Calculated properties

intermediate of the gas-phase silylation RuCp2 + SiH4 → Ru(SiH3)Cp + CpH, singlet, whose only reacting bonds are the old Ru-C and the new Ru-Si by r2SCAN-D4//ωB97X-D3(BJ) (remark: not checked against measurements) → ΔH(298 K) relative to separated reactants 84.8 kJ mol⁻¹
the product complex of the gas-phase reaction Si(CH3)3(N(CH3)2) + HOSiH2OSiH2OH → Si(CH3)3(OSiH2OSiH2OH) + HN(CH3)2, singlet; path: proton relay through the neighboring OH; second reactant: a molecular model of a pair of neighbouring silanols; surface modeled: silica by PBE0-D3(BJ)//ωB97X-D3(BJ) (remark: not checked against measurements) → ΔH(298 K) relative to separated reactants -126.8 kJ mol⁻¹
gas-phase reactant complex for MoO₂Br₂ + Si(NH₂)₄ → MoO(OSi(NH₂)₃)(NH₂)Br₂, singlet; second reactant: a molecular model of an amino group; surface modeled: silicon nitride by PW6B95-D3(BJ)//ωB97X-D3(BJ) (remark: not checked against measurements) → ΔH(298 K) relative to separated reactants -106.7 kJ mol⁻¹
entrance-channel complex of the gas-phase ZnCl₂ + CH₃OH → Zn(CH₃O)Cl + HCl protolysis, singlet by PW6B95-D3(BJ)//ωB97X-D3(BJ) (remark: not checked against measurements) → ΔH(298 K) relative to separated reactants -67.3 kJ mol⁻¹
reactant complex of the gas-phase protolysis Pt(acac)2 + N2H4 → Pt(NH2NH)(acac) + Hacac, singlet; Hacac: acetylacetone (enol), acac: acetylacetonate by PW6B95-D3(BJ)//ωB97X-D3(BJ) (remark: not checked against measurements) → ΔH(298 K) relative to separated reactants -24.2 kJ mol⁻¹
intermediate of the gas-phase oxidative addition RhCp(CO) + CH4 → RhH(CH3)Cp(CO), singlet, with both the old and the new bonds by PBE0-D3(BJ)//ωB97X-D3(BJ) (remark: not checked against measurements) → ΔH(298 K) relative to separated reactants -50.0 kJ mol⁻¹
intermediate in the insertion reaction HfF₄ + SiH₂ → Hf(SiH₂F)F₃ in the gas phase, singlet, with both the old and the new bonds by ωB97M-V//ωB97X-D3(BJ) (remark: not checked against measurements) → ΔH(298 K) relative to separated reactants -115.2 kJ mol⁻¹
product complex for the gas-phase ligand-exchange reaction Al(CH₃)₂Cl + AlH₃ → AlH(CH₃)₂ + AlH₂Cl, singlet by ωB97M-V//ωB97X-D3(BJ) (remark: not checked against measurements) → ΔH(298 K) relative to separated reactants -121.8 kJ mol⁻¹